intermetallic Co3PdNi (Cmcm) by r²SCAN => magnetic moment 1.3 μB/atom
intermetallic Fe4Pt2Pd2Ni (C2/m) by r²SCAN => magnetic moment 1.6 μB/atom